As3Ga2PSb2 (No. 216) by BEEF-vdW → density of states within about 0.4 eV of the Fermi energy 0.517 states/eV per atom
RhRu5 (No. 12), biaxially strained by +2.4% in the (001) plane by mBEEF → density of states within about 0.4 eV of the Fermi energy 0.910 states/eV per atom
Ni3PdPtZr (No. 8), ordering with Cm symmetry, 33% of pairs unlike by PBEsol → density of states within about 0.4 eV of the Fermi energy 1.060 states/eV per atom, ΔE relative to the R3m configuration 9.572 meV atom⁻¹
Co2MoNbRu2 (No. 8) by PBEsol → density of states within about 0.4 eV of the Fermi energy 1.060 states/eV per atom
Co6Ga4LiZn (No. 139), under biaxial strain of +1% in the (100) plane, other dimensions fixed by PBEsol → density of states within about 0.4 eV of the Fermi energy 0.932 states/eV per atom, E_strain 2.898 meV atom⁻¹, mean biaxial stress (tension positive) 3.927 GPa
CoMoPt2 (No. 25), up-up-down-down spin configuration by HISS → density of states within about 0.4 eV of the Fermi energy 0.372 states/eV per atom, largest local spin magnetic moment μ_spin 2.460 Bohr magnetons
IrRu2Ti3 (No. 139), biaxially strained by +2.4% in the (001) plane by optPBE-vdW → density of states within about 0.4 eV of the Fermi energy 0.941 states/eV per atom
Co4GeSiY2 (No. 38), (010)-layered antiferromagnetic order by PBEsol → density of states within about 0.4 eV of the Fermi energy 0.741 states/eV per atom, largest local spin magnetic moment μ_spin 0.286 Bohr magnetons, ΔE vs. the FM-initialized calculation -1.66 meV per Co atom
Al2Cu12LiMg (No. 44), biaxially strained by -0.8% in the (010) plane by r²SCAN → density of states within about 0.4 eV of the Fermi energy 0.250 states/eV per atom, E_strain 1.490 meV atom⁻¹, mean biaxial stress (tension positive) -2.402 GPa
MoNb2ReS8 (No. 156) by LDA → density of states within about 0.4 eV of the Fermi energy 0.518 states/eV per atom, largest local spin magnetic moment μ_spin 0.000 Bohr magnetons
AlGaHgNi3 (No. 47), biaxially strained by -1% in the (001) plane by PBEsol → density of states within about 0.4 eV of the Fermi energy 0.471 states/eV per atom, E_strain 1.514 meV atom⁻¹, mean biaxial stress (tension positive) -1.906 GPa
AlBi4GaIn8P6 (No. 5), cell parameters taken from In8AlGaP6Sb4 by PBEsol → density of states within about 0.4 eV of the Fermi energy 0.089 states/eV per atom